Computed values

[rev-vdW-DF2] bond scission in Rh(CH2CHCH2)(CO)2* to give Rh(CO)2* and CH2CHCH2* on Rh(111) with a pre-existing CO adlayer of density 7.9 nm⁻², 1.01 nm² cell (remark: the barrier may be too high, as the path starts above the reactants' lowest state; the layer rearranges into a higher form than its reference, and a lower one may exist; a lower path may have been missed): Rh-C distance in the transition state (breaking bond) = 3.95 Å, magnitude of the transition state's imaginary frequency (rigid slab) = 44 cm-1, net Bader charge on the adsorbate in the transition state = 0.44 e, zero-point correction to the forward barrier = -0.11 eV